{"compound": "Al4P3As", "space_group": "R3m", "method": "r²SCAN", "calculated largest E_g near the Fermi energy [eV]": 1.665, "calculated HOMO-LUMO energy gap ΔE_HL [eV]": 1.665}
{"compound": "AlB5N6", "space_group": "P-62m", "method": "LDA", "remark": "doubtful: it includes the strain energy of another functional's geometry", "E_f [eV/atom]": -1.32}
{"compound": "ZrNbN2", "space_group": "P-6m2", "system": "(11-20) surface, 6.1 Å film", "method": "PET-OMat-S (machine-learned potential)", "γ_surf [J/m^2]": 2.10}
{"compound": "hexagonal TaSiC2", "space_group": "P6_3mc", "method": "vdW-DF-cx", "density of electronic states g(E) within roughly 0.2 eV on either side of the Fermi level [states/eV per atom]": 0.335}